{"formula": "amorphous oxide with a metal composition of In:Ga:Zn = 10:1:1", "case": "O atom (neighbours In at 2.04 Å (which has 5 O), In at 2.07 Å (6 O), In at 2.14 Å (6 O), In at 2.45 Å (7 O)), no defects, quench no. 4, restructured to lower energy, spectral broadening 1 eV, energy calibration based on the experimental peak position of ZnO", "xc": "r²SCAN with half a core hole", "remark": "such values missed their lab check; a learned potential made the glass", "onset of the O K-edge absorption (where the cross-section reaches 0.25 Mb) [eV]": 531.58, "centroid of the O K-edge absorption (over 528 to 548 eV) [eV]": 538.81, "peak energy of the O K-edge absorption (1st of 3 peaks) [eV]": 533.6, "peak energy of the O K-edge absorption (2nd of 3 peaks) [eV]": 538.4, "peak energy of the O K-edge absorption (3rd of 3 peaks) [eV]": 546.1}
{"formula": "In2O3 with an amorphous structure", "case": "O atom (of a hydroxyl; neighbours In at 2.17 Å (which has 6 O), In at 2.35 Å (6 O); H at 0.995 Å; 0.99 Å from the defect) at interstitial H (charge +1; as a hydroxyl; nearest metals In at 2.4 Å, In at 2.4 Å, In at 2.8 Å, In at 2.9 Å and In at 3.3 Å), spectral broadening 1 eV, measured ZnO peak used as the energy calibration standard", "xc": "r²SCAN with a full core hole", "remark": "such values missed their lab check; a learned potential made the glass", "onset of the O K-edge absorption (where the cross-section reaches 0.25 Mb) [eV]": 532.54, "centroid of the O K-edge absorption (over 528 to 548 eV) [eV]": 539.12, "peak energy of the O K-edge absorption (1st of 4 peaks) [eV]": 534.0, "peak energy of the O K-edge absorption (2nd of 4 peaks) [eV]": 537.2, "peak energy of the O K-edge absorption (3rd of 4 peaks) [eV]": 538.7, "peak energy of the O K-edge absorption (4th of 4 peaks) [eV]": 545.4}
{"formula": "a-In-Zn-O (cation ratio In:Zn = 1:3)", "case": "O atom (neighbours Zn at 1.94 Å (which has 5 O), In at 2.08 Å (5 O), In at 2.16 Å (6 O)), pristine, quenched model 2, 1 eV broadening, energies calibrated against the measured ZnO peak", "xc": "r²SCAN with a full core hole", "remark": "such values missed their lab check; a learned potential made the glass", "onset of the O K-edge absorption (where the cross-section reaches 0.25 Mb) [eV]": 531.46, "centroid of the O K-edge absorption (over 528 to 548 eV) [eV]": 538.12, "peak energy of the O K-edge absorption (1st of 3 peaks) [eV]": 533.2, "peak energy of the O K-edge absorption (2nd of 3 peaks) [eV]": 535.3, "peak energy of the O K-edge absorption (3rd of 3 peaks) [eV]": 545.8}
{"formula": "amorphous oxide with a metal composition of In:Ga:Zn = 5:1:6", "case": "O atom (neighbours Zn at 1.98 Å (which has 4 O), In at 2.07 Å (4 O), Zn at 2.09 Å (4 O), Zn at 2.13 Å (4 O); 2.54 Å from the defect) at an O vacancy (charge +2; the missing O was bonded to 2 In and 2 Zn; nearest metals In at 2.5 Å, Zn at 2.6 Å, Zn at 2.6 Å, Zn at 2.6 Å and In at 2.7 Å), spectral broadening 1 eV, measured ZnO peak used as the energy calibration standard", "xc": "r²SCAN with half a core hole", "remark": "such values missed their lab check; a learned potential made the glass", "onset of the O K-edge absorption (where the cross-section reaches 0.25 Mb) [eV]": 530.91, "centroid of the O K-edge absorption (over 528 to 548 eV) [eV]": 538.68, "peak energy of the O K-edge absorption (1st of 3 peaks) [eV]": 534.6, "peak energy of the O K-edge absorption (2nd of 3 peaks) [eV]": 537.3, "peak energy of the O K-edge absorption (3rd of 3 peaks) [eV]": 544.4}
{"formula": "InGaZnO4 with an amorphous structure", "case": "O atom (neighbours Zn at 1.96 Å (which has 4 O), Zn at 2.03 Å (4 O), In at 2.19 Å (6 O), In at 2.23 Å (6 O); 2.58 Å from the defect) at an O vacancy (charge +2; the missing O was bonded to 1 Ga and 2 Zn; nearest metals Zn at 2.2 Å, Ga at 2.5 Å, Zn at 2.8 Å, Ga at 3.1 Å and Ga at 3.5 Å), spectral broadening 1 eV, measured ZnO peak used as the energy calibration standard", "xc": "LAK with a full core hole on r²SCAN geometries", "remark": "such values missed their lab check; a learned potential made the glass", "onset of the O K-edge absorption (where the cross-section reaches 0.25 Mb) [eV]": 531.65, "centroid of the O K-edge absorption (over 528 to 548 eV) [eV]": 538.43, "peak energy of the O K-edge absorption (1st of 3 peaks) [eV]": 533.5, "peak energy of the O K-edge absorption (2nd of 3 peaks) [eV]": 538.3, "peak energy of the O K-edge absorption (3rd of 3 peaks) [eV]": 542.3}
{"formula": "amorphous oxide with a metal composition of In:Ga:Zn = 2:1:2", "case": "O atom (of a hydroxyl; neighbours In at 2.08 Å (which has 4 O), In at 2.15 Å (6 O); H at 0.985 Å; 0.98 Å from the defect) at interstitial H (charge +1; as a hydroxyl; nearest metals Ga at 2.4 Å, In at 2.4 Å, In at 2.7 Å, Zn at 2.8 Å and Zn at 3.0 Å), spectral broadening 1 eV, measured ZnO peak used as the energy calibration standard", "xc": "r²SCAN with half a core hole", "remark": "such values missed their lab check; a learned potential made the glass", "onset of the O K-edge absorption (where the cross-section reaches 0.25 Mb) [eV]": 532.72, "centroid of the O K-edge absorption (over 528 to 548 eV) [eV]": 539.85, "peak energy of the O K-edge absorption (1st of 3 peaks) [eV]": 535.0, "peak energy of the O K-edge absorption (2nd of 3 peaks) [eV]": 540.7, "peak energy of the O K-edge absorption (3rd of 3 peaks) [eV]": 545.8}
{"formula": "amorphous In-Ga-Zn oxide (In:Ga:Zn = 4:1:1)", "case": "O atom (neighbours Ga at 1.89 Å (which has 4 O), Zn at 2.08 Å (4 O), In at 2.14 Å (6 O), In at 2.40 Å (6 O)), defect-free, quenched sample 3, 1 eV broadening, energy scale calibrated to ZnO's measured peak", "xc": "r²SCAN with a full core hole", "remark": "such values missed their lab check; a learned potential made the glass", "onset of the O K-edge absorption (where the cross-section reaches 0.25 Mb) [eV]": 532.38, "centroid of the O K-edge absorption (over 528 to 548 eV) [eV]": 538.14, "peak energy of the O K-edge absorption (1st of 2 peaks) [eV]": 534.4, "peak energy of the O K-edge absorption (2nd of 2 peaks) [eV]": 540.6}
{"formula": "amorphous oxide with a metal composition of In:Ga:Zn = 3:1:2", "case": "O atom (neighbours Zn at 2.02 Å (which has 4 O), Ga at 2.10 Å (5 O), In at 2.22 Å (6 O), In at 2.24 Å (6 O)), pristine, quenched model 2, 1 eV broadening, energies calibrated against the measured ZnO peak", "xc": "LAK with a full core hole on r²SCAN geometries", "remark": "such values missed their lab check; a learned potential made the glass", "onset of the O K-edge absorption (where the cross-section reaches 0.25 Mb) [eV]": 531.82, "centroid of the O K-edge absorption (over 528 to 548 eV) [eV]": 538.10, "peak energy of the O K-edge absorption (1st of 3 peaks) [eV]": 533.4, "peak energy of the O K-edge absorption (2nd of 3 peaks) [eV]": 537.1, "peak energy of the O K-edge absorption (3rd of 3 peaks) [eV]": 540.6}
{"formula": "amorphous In-Ga-Zn oxide (In:Ga:Zn = 1:2:1)", "case": "O atom (of a hydroxyl; neighbours Ga at 1.87 Å (which has 4 O), In at 2.13 Å (5 O); H at 1.001 Å; 1.0 Å from the defect) at interstitial H (charge +1; as a hydroxyl; nearest metals In at 2.5 Å, Ga at 2.5 Å, In at 2.6 Å, Ga at 3.0 Å and Ga at 3.0 Å), 1 eV broadening, energy scale calibrated to ZnO's measured peak", "xc": "r²SCAN with half a core hole", "remark": "such values missed their lab check; a learned potential made the glass; includes a lasting rearrangement of the glass", "onset of the O K-edge absorption (where the cross-section reaches 0.25 Mb) [eV]": 533.68, "centroid of the O K-edge absorption (over 528 to 548 eV) [eV]": 540.32, "peak energy of the O K-edge absorption (1st of 3 peaks) [eV]": 539.8, "peak energy of the O K-edge absorption (2nd of 3 peaks) [eV]": 541.3, "peak energy of the O K-edge absorption (3rd of 3 peaks) [eV]": 546.0}
{"formula": "amorphous In-Ga-Zn oxide (In:Ga:Zn = 1:3:6)", "case": "O atom (neighbours Ga at 1.79 Å (which has 4 O), Zn at 1.89 Å (4 O), Zn at 1.97 Å (5 O)), defect-free, quenched sample 2, 1 eV broadening, energy scale calibrated to ZnO's measured peak", "xc": "r²SCAN with a full core hole", "remark": "such values missed their lab check; a learned potential made the glass", "onset of the O K-edge absorption (where the cross-section reaches 0.25 Mb) [eV]": 532.38, "centroid of the O K-edge absorption (over 528 to 548 eV) [eV]": 538.70, "peak energy of the O K-edge absorption (1st of 2 peaks) [eV]": 535.7, "peak energy of the O K-edge absorption (2nd of 2 peaks) [eV]": 541.8}
{"formula": "amorphous In-Ga-Zn oxide (In:Ga:Zn = 4:2:3)", "case": "O atom (neighbours Zn at 2.02 Å (which has 4 O), In at 2.06 Å (6 O), Zn at 2.07 Å (4 O), In at 2.14 Å (5 O)), defect-free, quenched sample 3, rearranged to a lower form, 1 eV broadening, energy scale calibrated to ZnO's measured peak", "xc": "r²SCAN with half a core hole", "remark": "such values missed their lab check; a learned potential made the glass", "onset of the O K-edge absorption (where the cross-section reaches 0.25 Mb) [eV]": 531.15, "centroid of the O K-edge absorption (over 528 to 548 eV) [eV]": 538.69, "peak energy of the O K-edge absorption (1st of 4 peaks) [eV]": 532.4, "peak energy of the O K-edge absorption (2nd of 4 peaks) [eV]": 535.3, "peak energy of the O K-edge absorption (3rd of 4 peaks) [eV]": 536.7, "peak energy of the O K-edge absorption (4th of 4 peaks) [eV]": 538.8}
{"formula": "Ga2O3 with an amorphous structure", "case": "O atom (neighbours Ga at 1.82 Å (which has 4 O), Ga at 1.87 Å (5 O), Ga at 1.94 Å (5 O); 3.14 Å from the defect) at an O vacancy (charge +2; the missing O was bonded to 3 Ga; nearest metals Ga at 1.8 Å, Ga at 2.2 Å, Ga at 2.4 Å, Ga at 2.4 Å and Ga at 3.2 Å), spectral broadening 1 eV, measured ZnO peak used as the energy calibration standard", "xc": "LAK with a full core hole on r²SCAN geometries", "remark": "such values missed their lab check; a learned potential made the glass; includes a lasting rearrangement of the glass", "onset of the O K-edge absorption (where the cross-section reaches 0.25 Mb) [eV]": 532.74, "centroid of the O K-edge absorption (over 528 to 548 eV) [eV]": 539.07, "peak energy of the O K-edge absorption (1st of 2 peaks) [eV]": 535.0, "peak energy of the O K-edge absorption (2nd of 2 peaks) [eV]": 543.3}
{"formula": "amorphous oxide with a metal composition of In:Ga:Zn = 1:3:2", "case": "O atom (of a hydroxyl; neighbours Zn at 2.04 Å (which has 4 O), In at 2.13 Å (5 O), Zn at 2.36 Å (5 O); H at 0.971 Å; 0.97 Å from the defect) at interstitial H (charge +1; as a hydroxyl; nearest metals Zn at 2.4 Å, Zn at 2.5 Å, In at 2.6 Å, Zn at 2.7 Å and Zn at 3.0 Å), spectral broadening 1 eV, measured ZnO peak used as the energy calibration standard", "xc": "LAK with a full core hole on r²SCAN geometries", "remark": "such values missed their lab check; a learned potential made the glass", "onset of the O K-edge absorption (where the cross-section reaches 0.25 Mb) [eV]": 533.30, "centroid of the O K-edge absorption (over 528 to 548 eV) [eV]": 539.06, "peak energy of the O K-edge absorption (1st of 2 peaks) [eV]": 535.7, "peak energy of the O K-edge absorption (2nd of 2 peaks) [eV]": 546.9}
{"formula": "a-In-Ga-O (cation ratio In:Ga = 3:1)", "case": "O atom (neighbours In at 2.06 Å (which has 5 O), In at 2.07 Å (6 O), In at 2.10 Å (6 O)), pristine, quenched model 4, 1 eV broadening, energies calibrated against the measured ZnO peak", "xc": "r²SCAN with half a core hole", "remark": "such values missed their lab check; a learned potential made the glass", "onset of the O K-edge absorption (where the cross-section reaches 0.25 Mb) [eV]": 531.17, "centroid of the O K-edge absorption (over 528 to 548 eV) [eV]": 538.39, "peak energy of the O K-edge absorption (1st of 2 peaks) [eV]": 533.4, "peak energy of the O K-edge absorption (2nd of 2 peaks) [eV]": 538.5}
{"formula": "amorphous oxide with a metal composition of In:Ga:Zn = 5:1:3", "case": "O atom (neighbours In at 2.11 Å (which has 6 O), In at 2.12 Å (6 O), In at 2.21 Å (6 O)), pristine, quenched model 1, 1 eV broadening, energies calibrated against the measured ZnO peak", "xc": "r²SCAN with a full core hole", "remark": "such values missed their lab check; a learned potential made the glass", "onset of the O K-edge absorption (where the cross-section reaches 0.25 Mb) [eV]": 531.06, "centroid of the O K-edge absorption (over 528 to 548 eV) [eV]": 538.55, "peak energy of the O K-edge absorption (1st of 4 peaks) [eV]": 532.7, "peak energy of the O K-edge absorption (2nd of 4 peaks) [eV]": 539.5, "peak energy of the O K-edge absorption (3rd of 4 peaks) [eV]": 544.3, "peak energy of the O K-edge absorption (4th of 4 peaks) [eV]": 547.4}
{"formula": "amorphous oxide with a metal composition of In:Ga:Zn = 1:1:4", "case": "O atom (neighbours Zn at 1.95 Å (which has 4 O), In at 2.11 Å (5 O), In at 2.18 Å (5 O), Zn at 2.21 Å (5 O); 2.82 Å from the defect) at an O vacancy (charge +2; the missing O was bonded to 1 In and 3 Zn; nearest metals Zn at 2.4 Å, Zn at 2.4 Å, Zn at 2.4 Å, In at 2.6 Å and Zn at 3.1 Å), spectral broadening 1 eV, measured ZnO peak used as the energy calibration standard", "xc": "LAK with a full core hole on r²SCAN geometries", "remark": "such values missed their lab check; a learned potential made the glass; includes a lasting rearrangement of the glass", "onset of the O K-edge absorption (where the cross-section reaches 0.25 Mb) [eV]": 531.18, "centroid of the O K-edge absorption (over 528 to 548 eV) [eV]": 538.25, "peak energy of the O K-edge absorption (1st of 5 peaks) [eV]": 532.6, "peak energy of the O K-edge absorption (2nd of 5 peaks) [eV]": 536.0, "peak energy of the O K-edge absorption (3rd of 5 peaks) [eV]": 537.6, "peak energy of the O K-edge absorption (4th of 5 peaks) [eV]": 540.0}